Simulation summary

SrMgIn2 (space group Fm-3m)
functional: r2SCAN
calculated bandgap energy: 0.00 eV

PdSn2 (space group Fm-3m)
functional: HSE06
calculated bandgap energy: 0.00 eV
expt.: PdSn2 (phase not stated): band gap = 0 eV (a metal, no gap)